Computed values

1. hexagonal Ba₅Pu₃O₁₂ [P6̄2m, hexagonal]: r²SCAN total m_s (with SOC) 9.53 μB per formula unit
2. OsCd2H6 [Fm-3m]: r²SCAN volume per atom 9.2 Å3/atom
3. monoclinic CsNbO₃ (cesium niobate) [P2₁/c, monoclinic]: r²SCAN shifted to the HSE06 gap n(589 nm) at 22° from c 1.90, RI at 589 nm (along b) 1.92, index of refraction at 25° to the a-axis for a wavelength of 589 nm 1.94
4. Rh2WGa [P4/mmm]: r²SCAN DOS(E_F) (with SOC) 0.34 per eV per atom
5. triclinic Li₂CuPdF₆ [P1, triclinic]: r²SCAN separation of the two highest valence bands in the VBM spin channel 0.24 eV
6. Fr3Br2F [Cmcm]: r²SCAN+rVV10 E_form -2.22 eV atom⁻¹
7. tetragonal La₂MnNi₄Ge₃ [P4̄m2, tetragonal]: r²SCAN partial DOS of La 5d states at E_F per eV and La atom 0.61, partial DOS of La 4f states at E_F per eV and La atom 0.063, partial DOS of Mn 3d states at E_F per eV and Mn atom 0.31, partial DOS of Ni 3d states at E_F per eV and Ni atom 0.53, partial DOS of Ge 4s states at E_F per eV and Ge atom 0.026, partial DOS of Ge 4p states at E_F per eV and Ge atom 0.38
8. rhombohedral Y₄CuAg₂Zn [R3̄m, rhombohedral]: r²SCAN DOS(E_F) 0.58 per eV per atom
9. monoclinic TlRaVS₄ [P2₁/m, monoclinic]: r²SCAN+rVV10 average net Bader charge per Tl atom 0.69 e, average net Bader charge per Ra atom 1.54 e, average net Bader charge per V atom 1.59 e, average net Bader charge per S atom -0.95 e
10. orthorhombic HfMoAl [Pnma, orthorhombic]: r²SCAN calculated fundamental gap including spin–orbit effects 0.00 eV
11. BaCu(SeO4)2 [P-1]: r²SCAN bulk modulus 50 GPa
12. monoclinic Pd₂Au₄Bi₃ [C2/m, monoclinic]: r²SCAN reflectance at a wavelength of 450 nm 61 %, reflectance at a wavelength of 550 nm 60 %, reflectance at a wavelength of 633 nm 57 %, reflectance at a wavelength of 650 nm 57 %
13. trigonal Ba₂Co₂F₁₁ [P3₂, trigonal]: r²SCAN+U E_form -2.80 eV atom⁻¹
14. monoclinic MgFeP₄O₁₂ [C2/c, monoclinic]: HSE06 maximum magnitude of the atomic-sphere moment μ(Fe) 3.46 μ_B
15. monoclinic Sr₂AgSn₃ [Cm, monoclinic]: r²SCAN resistivity–mean free path product along the worst axis 59.6 ×10⁻¹⁶ Ω m²
16. C10H14LiN5O3 [P-1]: r²SCAN+rVV10 K/μ 2.35, longitudinal sound velocity 2.89 km s⁻¹, shear-wave speed c_s 1.51 km s⁻¹, mean sound speed 1.69 km s⁻¹, θ_D 234 K, glass limit of κ_lat 0.72 W/m-K
17. tetragonal Ta₃Pd₂ [I4/mmm, tetragonal]: r²SCAN bulk modulus 212 GPa
18. orthorhombic Gd₂Nb₃Ge₄ [Pnma, orthorhombic]: r²SCAN principal EFG component V_zz at the Gd site -4.76 ×10²¹ V/m², Gd quadrupolar asymmetry parameter η_Q 0.77, modulus of the gadolinium nuclear quadrupole coupling e²Qq/h 146 MHz, maximum gadolinium nuclear quadrupole resonance (NQR) frequency 79.9 MHz
19. monoclinic Ag₅Mn₂Cl₁₂ [C2/m, monoclinic]: r²SCAN+U m(Mn) 4.41 μ_B
20. monoclinic SrAgScTe₃ [C2/m, monoclinic]: r²SCAN+rVV10 calculated electronic band gap 0.42 eV
21. orthorhombic Ta₂VSn [Ama2, orthorhombic]: r²SCAN magnetic moment 0.00 μ_B/atom
22. hexagonal TiCuSn [P6₃mc, hexagonal]: r²SCAN (remark: metallic, and in good metals electrons carry most of the heat) electronic thermal conductivity from the Wiedemann–Franz law at 300 K 16 W/m-K, K/μ 1.85, longitudinal sound velocity 4.85 km s⁻¹, shear-wave speed c_s 2.72 km s⁻¹, mean sound speed 3.02 km s⁻¹, θ_D 352 K, glass limit of κ_lat 0.87 W/m-K
23. CaAsN [P21/m]: r²SCAN principal EFG component V_zz at the Ca site 3.11 ×10²¹ V/m², Ca quadrupolar asymmetry parameter η_Q 0.48, modulus of the calcium nuclear quadrupole coupling e²Qq/h 3.07 MHz, maximum calcium nuclear quadrupole resonance (NQR) frequency 0.642 MHz, principal EFG component V_zz at the As site -14.7 ×10²¹ V/m², As quadrupolar asymmetry parameter η_Q 0.38
24. orthorhombic LaYCuSi₃ [Fmmm, orthorhombic]: r²SCAN elastic tensor component C44 67.0 GPa, elastic tensor component C55 80.9 GPa, elastic tensor component C66 75.6 GPa